RhSi (Pnma, No. 62), Mn diffusion by exchange with a vacancy, on Rh's site, paired with a vacancy of Rh, axes b < a < c, rich limits set by the pure elements or spontaneous vacancies, ignoring other compounds; r²SCAN (remark: this method missed its lab check; an upper bound; diffusion in real samples may be far faster); Ea for diffusion, equilibrium cv, Rh-rich: 5.77 eV; Ea for diffusion, equilibrium cv, Si-rich: 4.08 eV